Na₃CoO₃ (I-43m), Zn(Co) center, 1/4 substitution
functional: GGA-PBE
unit-cell parameter a: 9.639 angstrom
avg. dopant–NN distance (3 neighbors): 1.921 angstrom
volume change per atom: 0.980 %

Cd5SeTe4 (Cm)
functional: r²SCAN
unit-cell parameter a: 7.934 angstrom
length of lattice vector b: 4.581 angstrom
c: 18.87 angstrom

In2NAs (P-4m2)
functional: GGA-PBEsol
unit-cell parameter a: 3.894 angstrom
c: 5.557 angstrom

Ge₂SSe (Pm), As(Se) center (site 2 of 3), doped with 25% arsenic
functional: r2SCAN+rVV10
unit-cell parameter a: 4.491 angstrom
length of lattice vector b: 7.324 angstrom
c: 10.70 angstrom
avg. dopant–NN distance (3 neighbors): 2.494 angstrom
volume change per atom: -2.233 %